DFT results

## clean (110) surface of tungsten, reaction [C2H5O]* + HfCp2Me2 → Me* + [C2H5O]Hf(C5H5)2Me (HfCp2Me2 = bis(cyclopentadienyl)dimethylhafnium) at a full inhibitor layer of ethanol (bound by EtOH → C2H5O* + ½ H2; 6.7 per nm²), 1.48 nm² cell
optB88-vdW//r2SCAN+rVV10 results
remark: not checked against measurements; a higher saddle may lie on the way; an inhibitor lifts off the surface, over an unknown barrier; includes a rearrangement of the surface; the top may be a constrained point on the way into the layer
ETS relative to the separated reactants: 1.71 eV

## OCH3-terminated α-cristobalite SiO2(101) (4.9 OCH3/nm²), reaction OMe* + SiMe3(NMe2) → NMe2* + SiMe3(OMe) (SiMe3(NMe2) = (dimethylamino)trimethylsilane), 1.63 nm² cell
r2SCAN+rVV10 results
remark: this method missed its lab check on barriers
ETS relative to the separated reactants: 1.23 eV

## clean (111) surface of copper, reaction C11H19O2* + H2O → Hthd + OH* at a full inhibitor layer of 2,2,6,6-tetramethyl-3,5-heptanedione (enol) (bound by Hthd → C11H19O2* + ½ H2; 1.3 per nm²), 1.48 nm² cell
r2SCAN+rVV10 results
remark: this method missed its lab check on layers' densities and losses
ETS relative to the separated reactants: -0.28 eV
final-state energy with products adsorbed, relative to reactants at infinite separation: -0.29 eV
reaction energy from the separated reactants to the separated products: 0.67 eV
ΔE_des (gaseous product): 0.96 eV

## amorphous TiO2 surface bearing 4.1 OH groups per nm², reaction MoCl5 → MoCl4* + Cl* at a full inhibitor layer of acetic acid (bound by AcOH + OH* → C2H3O2* + H2O; 4.1 per nm²), less one molecule per cell,, 1.46 nm² cell
optB88-vdW//r2SCAN+rVV10 results
remark: not checked against measurements; one patch of a glass that a learned potential made
ETS relative to the separated reactants: -0.50 eV
surface reaction barrier starting from the adsorbed state: 0.75 eV
ΔETS = ETS(with inhibitor) − ETS(without inhibitor), best site on each surface: 0.80 eV
final-state energy with products adsorbed, relative to reactants at infinite separation: -0.81 eV